Computed values

## Ge substituting for Al at the Σ3 (111)[1-10] symmetric tilt grain boundary in RhAl with the CsCl structure, most energetically favourable site, 1 impurity atom per 0.61 nm²
r2SCAN results
distance from the Ge solute to the nearest Al atom: 2.42 angstrom
distance from the Ge solute to the nearest Rh atom: 2.48 angstrom
volume of the Voronoi polyhedron around the Ge solute: 13.6 Å^3